Simulation summary

r²SCAN predicts that an O atom (bonded to 2 In and 1 Ga at 1.86 to 2.16 Å) in low-density a-InGaZnO₄ model with ρ = 4.75 g·cm⁻³ (pristine, quenched model 8) (remark: such values missed their lab check; a learned potential made the glass) has a ¹⁷O QCC (C_Q) of 4.77 MHz and an asymmetry parameter of the nuclear quadrupole interaction of 0.68.
rev-vdW-DF2//r2SCAN+rVV10 gives HF adsorbed on amorphous SiO₂ with 4.1 F per nm² (non-dissociative adsorption, θ = 0.69 nm⁻²) (remark: not checked against measurements; one small patch, and a learned potential made the glass; the surface is metastable, as it has a lower form) a binding energy to the surface (negative if bound) of -0.33 eV.